{"compound": "extra Pb atom in porous organosilicate glass (SiCOH) with two methyl groups to three Si", "system": "mean over cells' lowest sites", "method": "r2SCAN+rVV10 on r2SCAN geometries", "remark": "not checked against measurements; the glass is a bond-switching model", "transition level above valence band (+2/+1) [eV]": 1.72, "transition level above valence band (+1/0) [eV]": 3.45}
{"compound": "third transition state in the aqueous cleavage of the In-O bond of In(OH)2(H2O)-OGa(OH)2(H2O) (a cluster model of an oxide of In, Ga, Zn or Sn, such as IGZO or ITO) by H3PO4", "system": "3 further explicit waters, etchant at 1 mol/L, a path on which the metal first binds the new group; at this point: In-O breaks", "method": "B3LYP-D4/C-PCM", "In-O distance (bond to the leaving group) [Å]": 3.478, "magnitude of the imaginary frequency [cm-1]": 57}